Relaxed structures from a DFT study of the aqueous oxidation of the Ge-Si bond of GeH3-SiH3 (a cluster model of SiGe) by H2O2 with HF; 3 further explicit waters, its parts already together

They can include metastable forms and fragments. Learned potentials proposed many of the starting structures.

The reactants' complex (1 F, 1 Ge, 15 H, 5 O and 1 Si atoms, singlet), relaxed in B3LYP-D4 in a continuum of water:
23
pbc="F F F"
Ge 1.5 0.912 -1.346
Si 2.535 0.919 0.808
O -2.042 -1.875 0.766
O -1.015 -1.132 1.449
F -2.74 1.867 -0.798
O -2.145 -0.688 -1.644
O -1.588 1.499 1.288
O 1.191 -2.381 0.593
H 0.978 -0.491 -1.721
H 0.313 1.893 -1.39
H 2.516 1.339 -2.427
H 3.636 -0.077 0.861
H 3.106 2.265 1.076
H 1.55 0.607 1.873
H -2.086 -1.43 -0.129
H -0.171 -1.571 1.138
H -2.24 1.738 0.087
H -2.375 0.249 -1.469
H -1.242 -0.658 -1.996
H -1.301 0.547 1.327
H -0.776 2.027 1.345
H 1.3 -2.216 -0.357
H 1.094 -3.344 0.667

The products' complex (1 F, 1 Ge, 15 H, 5 O and 1 Si atoms, singlet), relaxed in B3LYP-D4 in a continuum of water:
23
pbc="F F F"
Ge -1.641 -2.075 -0.337
Si -0.231 -0.113 -2.41
O 2.492 1.45 -0.091
O -1.096 -0.474 -1.05
F 0.347 3.081 0.31
O -0.191 -0.007 2.805
O 1.802 -0.888 1.163
O -1.298 1.455 0.857
H -2.381 -1.668 0.939
H -0.362 -2.883 -0.073
H -2.546 -2.726 -1.393
H -0.952 -0.578 -3.622
H -0.069 1.358 -2.456
H 1.103 -0.765 -2.372
H 2.662 1.382 -1.042
H -1.292 0.793 0.119
H 1.744 2.082 -0.007
H 0.536 -0.394 2.249
H -0.749 -0.759 3.054
H 1.425 -1.497 0.509
H 2.046 -0.076 0.651
H -0.398 2.363 0.557
H -0.949 0.939 1.639

An intermediate (1 F, 1 Ge, 15 H, 5 O and 1 Si atoms, singlet), relaxed in B3LYP-D4 in a continuum of water:
23
pbc="F F F"
Ge -1.277 2.086 0.84
Si 0.684 1.472 2.114
O 1.991 -0.803 0.916
O 0.809 0.046 0.741
F 2.25 -1.997 -1.179
O -0.825 0.23 -3.002
O -0.282 -2.058 -1.954
O -1.084 -1.751 0.388
H -1.143 3.561 0.378
H -2.529 2.052 1.756
H -1.669 1.28 -0.427
H 0.645 0.387 3.144
H 0.432 2.634 3.106
H 2.044 1.92 1.692
H 1.745 -1.415 1.637
H -0.067 0.629 -3.459
H -0.703 -1.977 -0.981
H -1.013 0.828 -2.257
H -0.473 -1.16 -2.413
H -1.96 -1.336 0.434
H 0.698 -2.092 -1.797
H -0.425 -1.022 0.612
H 2.153 -1.512 -0.29
